Calculated properties

According to hybrid DFT (HSE06), polar orthorhombic HfO₂ (space group Pca2_1) with 6.25% of the cations replaced by Sr and 12.5% by Ta (stress-free, one quasi-random Hf26Ta4Sr2O64 cell, single domain, axis 1 the long one and 3 along the polarization as counted from fluorite) (remark: not checked against measurements) has a C44 of 87 GPa, a C55 of 68 GPa and a C66 of 112 GPa.